The reaction AlI* + F* + HI(g) → AlI2* + HF(g) at a top Al atom (originally bonded to 5 F) on α-AlF3(11-20) (1.39 nm² cell) was studied in rev-vdW-DF2//r2SCAN+rVV10 (remark: not checked against measurements; a state may be metastable), where its ΔE_uptake of the ligand equals 0.95 eV.
The reaction Co(acnac)* + Hacnac(g) → Co(acnac)2* + H* (on O) (acnac = 4-iminopent-2-en-2-olate) at a top Co atom (originally bonded to 5 O) on unpassivated CoO(100) surface (in-plane supercell area: 1.42 nm2) was studied in RPBE//r2SCAN+rVV10 (remark: not checked against measurements; another spin state is close in energy), where its ΔE_uptake of the ligand equals -0.14 eV.
Within ωB97M-V//r2SCAN+rVV10, the reaction Ga(C2H5)* + F* + C2H6(g) → Ga(C2H5)2* + HF(g) at the added Ga atom (originally bonded to 6 F) on GaF3(01-12) with a single GaF3 unit added (in-plane supercell area: 2.01 nm2) (remark: not checked against measurements) is found to have a ΔE_uptake of the ligand of 1.21 eV.
The reaction Mg* + F* + HCl(g) → MgCl* + HF(g) at a top Mg atom (originally bonded to 3 O and 3 F) on fluorinated MgO(111), with 13.1 F per nm² (in-plane supercell area: 1.22 nm2) was studied in rev-vdW-DF2//r2SCAN+rVV10 (remark: not checked against measurements), where its ΔE_uptake of the ligand equals 0.75 eV.
The reaction Co* + Cl* + H(Me2amd)(g) → Co(Me2amd)* + HCl(g) (Me2amd = N,N'-dimethylacetamidinate) at the added Co atom (originally bonded to 4 Cl) on CoCl2(10-14) with a single CoCl2 unit added (in-plane supercell area: 1.49 nm2) was studied in RPBE//r2SCAN+rVV10 (remark: not checked against measurements; another spin state is close in energy; its electronic state is in doubt), where its ΔE_uptake of the ligand equals 0.27 eV.
The reaction Zn* + F* + iPrOH(g) → Zn(OiPr)* + HF(g) at a top Zn atom (originally bonded to 5 F) on ZnF2(110) (1.65 nm² cell) was studied in HSE06-D3(BJ)//r2SCAN+rVV10 (remark: not checked against measurements), where its ΔE_uptake of the ligand equals -0.25 eV.
The reaction ZrH* + F* + H2(g) → ZrH2* + HF(g) at a top Zr atom (originally bonded to 6 F) on glassy ZrF4 (in-plane supercell area: 1.39 nm2) was studied in r2SCAN+rVV10 (remark: not checked against measurements; one site of one small amorphous model), where its ΔE_uptake of the ligand equals 2.10 eV.
Within r2SCAN+rVV10, the reaction Hf(Me2amd)* + F* + H(Me2amd)(g) → Hf(Me2amd)2* + HF(g) (Me2amd = N,N'-dimethylacetamidinate) at the added Hf atom (originally bonded to 6 F) on HfF4(100) with one added HfF4 unit (1.52 nm² cell) (remark: not checked against measurements) is found to have a ΔE_uptake of the ligand of 0.00 eV.
Within HSE06-D3(BJ)//r2SCAN+rVV10, the reaction Cu* + Cl* + HNMe2(g) → Cu(NMe2)* + HCl(g) at a top Cu atom (originally bonded to 3 Cl) on (110)-oriented CuCl surface (in-plane supercell area: 1.60 nm2) (remark: not checked against measurements; the whole slab distorted, so it may not be the real surface) is found to have a ΔE_uptake of the ligand of 1.15 eV.
Within rev-vdW-DF2//r2SCAN+rVV10, the reaction Sr(NH2)* + F* + NH3(g) → Sr(NH2)2* + HF(g) at a top Sr atom (originally bonded to 7 F) on SrF2(111) (1.29 nm² cell) (remark: not checked against measurements) is found to have a ΔE_uptake of the ligand of 1.96 eV.
The reaction ZrCl* + F* + HCl(g) → ZrCl2* + HF(g) at a top Zr atom (originally bonded to 6 F; already out on the surface, 6.4 Å from its lattice site) on fluorinated (-111) surface of monoclinic ZrO2 with 18.0 F atoms per nm² (1.33 nm² cell of a rebuilt version of the surface) was studied in RPBE//r2SCAN+rVV10 (remark: not checked against measurements; the surface has many rebuilt forms, and lower ones may exist; the surface is metastable, as it has a lower form), where its ΔE_uptake of the ligand equals 0.33 eV.
Within HSE06-D3(BJ)//r2SCAN+rVV10, the reaction Ga* + Cl* + NH3(g) → Ga(NH2)* + HCl(g) at a top Ga atom (originally bonded to 3 N and 2 Cl) on 3/4-ML Cl-covered GaN(0001) (ML = one Cl per top Ga) (in-plane supercell area: 1.05 nm2) (remark: not checked against measurements; the polar slab has an unscreened field) is found to have a ΔE_uptake of the ligand of 0.19 eV.
Within RPBE//r2SCAN+rVV10, the reaction Hf* + TMEDA(g) → Hf(TMEDA)* (TMEDA = tetramethylethylenediamine) at a top Hf atom (originally bonded to 6 F) on glassy HfOF2 (in-plane supercell area: 1.39 nm2) (remark: not checked against measurements; one site of one small amorphous model) is found to have a ΔE_uptake of the ligand of -0.33 eV.
Within r2SCAN+rVV10, the reaction Cd* + F* + Ga(NMe2)3(g) → Cd(NMe2)* + GaF(NMe2)2(g) at a top Cd atom (originally bonded to 7 F) on (111)-oriented CdF2 surface (in-plane supercell area: 1.50 nm2) (remark: not checked against measurements; a state may be metastable) is found to have a ΔE_uptake of the ligand of 0.25 eV.
The reaction AlCl3* + DME(g) → AlCl3(DME)* (DME = 1,2-dimethoxyethane) at a top Al atom (originally bonded to 3 O) on clean α-Al2O3(0001) (in-plane supercell area: 1.37 nm2) was studied in HSE06-D3(BJ)//r2SCAN+rVV10 (remark: not checked against measurements; a state may be metastable), where its ΔE_uptake of the ligand equals 0.64 eV.
Within RPBE//r2SCAN+rVV10, the reaction La* + F* + Htfac(g) → La(tfac)* + HF(g) (tfac = trifluoroacetylacetonate) at a top La atom (originally bonded to 9 F) on (0001)-oriented LaF3 surface (in-plane supercell area: 1.33 nm2) (remark: not checked against measurements) is found to have a ΔE_uptake of the ligand of 0.72 eV.
Within ωB97M-V//r2SCAN+rVV10, the reaction Sc(Me2amd)2* + F* + H(Me2amd)(g) → Sc(Me2amd)3* + HF(g) (Me2amd = N,N'-dimethylacetamidinate) at a top Sc atom (originally bonded to 6 F) on ScF3(100) at its sixfold site (1.62 nm² cell) (remark: not checked against measurements; a state may be metastable) is found to have a ΔE_uptake of the ligand of 1.50 eV.
The reaction NiCl2* + PMe3(g) → NiCl2(PMe3)* at a top Ni atom (originally bonded to 5 O) on unpassivated NiO(100) surface (in-plane supercell area: 1.38 nm2) was studied in r2SCAN+rVV10 (remark: not checked against measurements), where its ΔE_uptake of the ligand equals -1.70 eV.
The reaction Sn* + F* + HI(g) → SnI* + HF(g) at a top Sn atom (originally bonded to 5 O and 1 F) on fluorinated rutile SnO2(110) surface with F coverage of 9.3 nm⁻² (in-plane supercell area: 1.29 nm2) was studied in HSE06-D3(BJ)//r2SCAN+rVV10 (remark: not checked against measurements; sensitive to the slab's thickness), where its ΔE_uptake of the ligand equals -0.72 eV.
The reaction Hf(NMe2)2* + F* + HNMe2(g) → Hf(NMe2)3* + HF(g) at a top Hf atom (originally bonded to 6 F) on glassy HfF4 (in-plane supercell area: 1.39 nm2) was studied in HSE06-D3(BJ)//r2SCAN+rVV10 (remark: not checked against measurements; a state may be metastable; one site of one small amorphous model), where its ΔE_uptake of the ligand equals 1.13 eV.
Within rev-vdW-DF2//r2SCAN+rVV10, the reaction W(CO)3* + CO(g) → W(CO)4* at the added W atom (originally bonded to 4 W) on W(110) with one atom added on the surface (in-plane supercell area: 1.77 nm2) (remark: not checked against measurements; a state may be metastable) is found to have a ΔE_uptake of the ligand of -1.66 eV.
Within ωB97M-V//r2SCAN+rVV10, the reaction Si(HCOO)2* + HCOOH(g) → Si(HCOO)3* + H* (on O) at a top Si atom (originally bonded to 4 O) on amorphous SiO2 containing 1.4 free OH per nm² (in-plane supercell area: 1.45 nm2) (remark: not checked against measurements; a state is an ion pair, not a neutral adsorbed molecule; a state may be metastable; another Si also takes a fifth neighbour, which the equation doesn't show; one patch of a glass that a learned potential made; the site is in a strained three-membered ring; the surface is metastable, as it has a lower form) is found to have a ΔE_uptake of the ligand of -0.52 eV.
The reaction Ni* + PMe3(g) → Ni(PMe3)* at a top Ni atom (originally bonded to 5 F) on (110)-oriented NiF2 surface (in-plane supercell area: 1.20 nm2) was studied in rev-vdW-DF2//r2SCAN+rVV10 (remark: not checked against measurements), where its ΔE_uptake of the ligand equals -2.17 eV.
The reaction Y(CF3COO)* + CF3COOH(g) → Y(CF3COO)2* + H* (on O) at a top Y atom (originally bonded to 5 O) on clean bixbyite Y2O3(111) (in-plane supercell area: 1.94 nm2) was studied in ωB97M-V//r2SCAN+rVV10 (remark: not checked against measurements; a state may be metastable), where its ΔE_uptake of the ligand equals -1.99 eV.
The reaction Cu* + SMe2(g) → Cu(SMe2)* at a top Cu atom (originally bonded to 4 Cl) on (001)-oriented CuCl2 surface (in-plane supercell area: 1.67 nm2) was studied in RPBE//r2SCAN+rVV10 (remark: not checked against measurements; a lower magnetic state may exist; a state may be metastable; its electronic state is in doubt), where its ΔE_uptake of the ligand equals 0.33 eV.
The reaction Ni* + DME(g) → Ni(DME)* (DME = 1,2-dimethoxyethane) at the added Ni atom (originally bonded to 4 Cl) on NiCl2(10-14) with one added NiCl2 unit (1.44 nm² cell) was studied in RPBE//r2SCAN+rVV10 (remark: not checked against measurements; its electronic state is in doubt), where its ΔE_uptake of the ligand equals -0.11 eV.
The reaction Ga* + F* + CF3COOH(g) → Ga(CF3COO)* + HF(g) at a top Ga atom (originally bonded to 3 F and 2 O) on fluorinated β-Ga2O3(010), with 11.6 F per nm² (1.37 nm² cell) was studied in r2SCAN+rVV10 (remark: not checked against measurements; the surface is metastable, as it has a lower form), where its ΔE_uptake of the ligand equals -1.01 eV.
Within HSE06-D3(BJ)//r2SCAN+rVV10, the reaction In* + NMe3(g) → In(NMe3)* at a top In atom (originally bonded to 3 O and 3 F) on bixbyite-structure In2O3(111) fluorinated to 3.4 F per nm² (in-plane supercell area: 1.78 nm2) (remark: not checked against measurements; a state may be metastable) is found to have a ΔE_uptake of the ligand of -0.72 eV.
Within rev-vdW-DF2//r2SCAN+rVV10, the reaction Cu(PMe3)* + PMe3(g) → Cu(PMe3)2* at a top Cu atom (originally bonded to 3 Br) on (110)-oriented CuBr surface (in-plane supercell area: 1.78 nm2) (remark: not checked against measurements; a state may be metastable; the whole slab distorted, so it may not be the real surface) is found to have a ΔE_uptake of the ligand of -1.05 eV.
The reaction Ba* + F* + HNMe2(g) → Ba(NMe2)* + HF(g) at a top Ba atom (originally bonded to 7 F) on (111)-oriented BaF2 surface (in-plane supercell area: 1.48 nm2) was studied in r2SCAN+rVV10 (remark: not checked against measurements), where its ΔE_uptake of the ligand equals 2.22 eV.
The reaction In* + F* + iPrOH(g) → In(OiPr)* + HF(g) at a top In atom (originally bonded to 6 F) on (01-12)-oriented InF3 surface (in-plane supercell area: 1.17 nm2) was studied in r2SCAN+rVV10 (remark: not checked against measurements), where its ΔE_uptake of the ligand equals -0.08 eV.
The reaction MgI* + F* + HI(g) → MgI2* + HF(g) at a top Mg atom (originally bonded to 5 F) on (110)-oriented MgF2 surface (in-plane supercell area: 1.58 nm2) was studied in HSE06-D3(BJ)//r2SCAN+rVV10 (remark: not checked against measurements; a state may be metastable), where its ΔE_uptake of the ligand equals 0.94 eV.